DFT results

Calculations on a surface Hf atom (bonded to 7 O; 1.6 Å below the adsorbate-free surface's top heavy atom) beside intact adsorbed SiH2(NMe2)2 on OH-terminated m-HfO2(-111) (terminal OH: 2.3 nm⁻², bridging OH: 2.3 nm⁻²) (at a coverage of 0.76/nm²) with PBEsol ΔSCF on r2SCAN+rVV10 geometries (remark: its lab check passed, but had no case like this; a bond of the surface opens; less sure for a transition metal in a compound) yield a core-level Hf 4f7/2 binding-energy shift (relative to the substrate's own line) of -0.07 eV.